First-principles data

PET-OMAD-S (machine-learned potential) predicts that SbP5 in Cm has a formation enthalpy of 0.07 eV per atom.

PBEsol gives InCu3 in #221 a formation enthalpy of 0.03 eV per atom.

vdW-DF gives orthorhombic nickel germanide in #62 (remark: doubtful: it includes the strain energy of another functional's geometry) a formation enthalpy of -0.10 eV per atom.

HSE06 gives InAl2GaAs2Sb2 in P1 a formation enthalpy of -0.37 eV per atom.

MS2 gives delafossite copper aluminum oxide in #166 a formation enthalpy of -2.22 eV per atom.

HSE06 predicts that Pd3Co in #194 (remark: doubtful: it includes the strain energy of another functional's geometry) has a formation enthalpy of -0.15 eV per atom.

PBEsol gives Zn2Sc3Y3N2 in #166 (superlattice, 2/2 stacking) a formation enthalpy of -0.92 eV per atom.

RPA@PBEsol predicts that B2 MnNi (remark: doubtful: it includes the strain energy of another functional's geometry) has a formation enthalpy of -0.16 eV per atom.